Calculated properties

Task: estimate the DFT (r2SCAN) result for AgLiSO4 [I-4].
Answer: shear modulus 11.3 GPa, modulus of elasticity 31.4 GPa, transverse contraction ratio 0.39, ρ_calc 3.60 g cm⁻³, bulk modulus −V(∂P/∂V) 49.4 GPa and universal anisotropy 0.31

Q: What does DFT (r2SCAN) give for Ni6Ca3Sb4As2 [Immm]?
A: The 3d orbital population per Ni atom (occupied states) is 9.0, the band center ε_3d − E_F of occupied Ni states is -1.97 eV, the 5s orbital population per Sb atom (occupied states) is 1.7, the band center ε_5s − E_F of occupied Sb states is -10.23 eV, the 5p orbital population per Sb atom (occupied states) is 3.9 and the band center ε_5p − E_F of occupied Sb states is -3.81 eV.

Q: What does DFT (r2SCAN) give for CuMo4Nb5 [P4/mmm]?
A: The atomic volume is 16.4 Å^3/atom.

Q: What does DFT (r2SCAN) give for Ru3V2Ge [Cmmm]?
A: The mean Bader charge on vanadium atoms is 1.14 e, the mean Bader charge on ruthenium atoms is -0.83 e and the mean Bader charge on germanium atoms is 0.22 e.

Task: estimate the DFT (r2SCAN) result for EuAsO4 [I4_1/amd].
Answer: mean Bader charge on europium atoms 2.24 e, mean Bader charge on arsenic atoms 2.84 e and mean Bader charge on oxygen atoms -1.27 e

Q: What does r2SCAN+rVV10 give for TlRbGeOSe2 [C2/m]?
A: The calculated minimum direct band gap is 2.26 eV and the calculated band gap including spin-orbit coupling is 2.14 eV.

Task: estimate the DFT (r2SCAN) result for Zn3CsF9 [P6/mmm].
Answer: R(450 nm) 16 %, R(550 nm) 35 %, R(633 nm) 31 % and R(650 nm) 29 %

Task: estimate the DFT (r2SCAN) result for Al2Co15La2 [R-3m].
Answer: density of states at the Fermi level 0.66 per eV per atom

Q: What does DFT (r2SCAN) give for Zn4Pd2Mg3 [C2/m]?
A: The 4d orbital population per Pd atom (occupied states) is 9.6, the band center ε_4d − E_F of occupied Pd states is -3.45 eV, the 3d orbital population per Zn atom (occupied states) is 10 and the band center ε_3d − E_F of occupied Zn states is -7.55 eV.

Q: What does DFT (r2SCAN) give for Ir2LaSi [Cmcm]?
A: The 3p orbital population per Si atom (occupied states) is 2.7 and the band center ε_3p − E_F of occupied Si states is -4.18 eV.

Q: What does DFT (r2SCAN) give for PtIrHfMg [I-4m2]?
A: The B_0 is 189 GPa.

Q: What does r2SCAN+rVV10 give for K2EuMgSb2 [Pmc21]?
A: The effective DOS N_v (T = 300 K) is 1.7e+20 cm^-3, the E(VB) − E(VB−1) in the spin channel of the valence-band maximum is 0.02 eV and the separation of the valence-band edges of the two spin channels is 0.96 eV.

Q: What does r2SCAN+rVV10 give for C9H9F3N4O4 [P-1]?
A: The mean C Bader volume is 6.5 Å3, the mean H Bader volume is 4.8 Å3, the mean O Bader volume is 17.4 Å3, the mean N Bader volume is 12.1 Å3 and the mean F Bader volume is 14.8 Å3.

Task: estimate the DFT (r2SCAN) result for Sr4Rh3C5 [C2/m].
Answer: imaginary part of the interband dielectric function at 0.5 eV 23, imaginary part of the interband dielectric function at 0.75 eV 19, imaginary part of the interband dielectric function at 1 eV 10, imaginary part of the interband dielectric function at 1.25 eV 8.6, imaginary part of the interband dielectric function at 1.5 eV 7.7 and imaginary part of the interband dielectric function at 2 eV 7.9

Q: What does DFT (r2SCAN) give for Ca2ZnAsP [Cmc21]?
A: The ΔE(VB1–VB2) is 0.03 eV.

Q: What does DFT (r2SCAN) give for Mg2MnRhAs2 [Ibam]?
A: The formation energy from the elements is -0.59 eV per atom.

Q: What does r2SCAN shifted to the HSE06 gap give for MgRa2B6O12 [R-3]?
A: The energy at which direct absorption first reaches 1 per micrometre is 7.35 eV, the calculated energy difference ΔE (absorption onset minus band gap) is 0.53 eV, the energy at which direct absorption first reaches 10 per micrometre is 8.25 eV, the direct-transition absorption coefficient α(589 nm) is 0.00 per μm and the η_max of an ideal 0.5 μm thick solar cell (direct transitions only) is 0.0 %.

Task: estimate the DFT (r2SCAN) result for pyrochlore-type Zr2Am2O7.
Answer: calculated E_g 0.52 eV

Task: estimate the r2SCAN+rVV10 result for Na2ThGeSe4 [P2/m].
Answer: mean Na Bader volume 9.7 Å3, mean Th Bader volume 21.9 Å3, mean Ge Bader volume 18.8 Å3 and mean Se Bader volume 36.5 Å3

Task: estimate the DFT (r2SCAN) result for Pt4Ir2V5 [Pbam].
Answer: net spin moment 0.00 μB/atom

Task: estimate the r2SCAN+rVV10 result for Ba2AgLiBr6 [P2_1/c].
Answer: b-axis electron effective mass 0.41 m0, effective mass of electrons at an angle of 11° to the normal of the (100) plane 0.42 m0 and effective mass of electrons at an angle of 11° to the crystallographic c axis 0.48 m0

Q: What does DFT (r2SCAN) give for ordered Hf0.5Zr0.5CuGa [P-6m2]?
A: The mean Hf Bader volume is 15.1 Å3, the mean Zr Bader volume is 14.2 Å3, the mean Cu Bader volume is 16.1 Å3 and the mean Ga Bader volume is 18.0 Å3.

Task: estimate the DFT (r2SCAN) result for InTa4SiC2 [P-6m2].
Answer: optical dielectric constant (real part, 633 nm) 1.8 and imaginary part of the dielectric function at 633 nm 21

Task: estimate the r2SCAN+rVV10 result for C18H12O6Si [P-1].
Answer: mean Bader charge on hydrogen atoms 0.07 e, mean Bader charge on silicon atoms 2.92 e, mean Bader charge on carbon atoms 0.18 e and mean Bader charge on oxygen atoms -1.17 e